r2SCAN+rVV10 run on clean Si(111)-2×2 with adatoms, gain peak (mostly the Si-H stretch of SiH bonded to four Si) in the infrared difference spectrum (after less before, reacting groups only, field normal to the surface, 20 cm-1 line width) of the step Si2H6(g) → Si2H5* + H* (at an adatom and the nearest rest atom (bare Si and bare Si)), 1.5 nm² cell (remark: the product may have lower forms) finished: harmonic wavenumber = 2119 cm-1
PBEsol run on amorphous SiO₂ with 4.1 OH/nm², band of the Si-O stretch of OH bonded to Si (mixed with the motion of the slab's own bonds; 3 modes per cell) at the reacting site before the step O-H* + Si(nPr)(OMe)3 → O-Si(nPr)(OMe)2* + MeOH, 1.5 nm² cell (remark: such values missed their lab check in r2SCAN+rVV10; one small patch, and a learned potential made the glass; less sure, as it couples to atoms that were held) finished: harmonic wavenumber (intensity-weighted mean) = 928 cm-1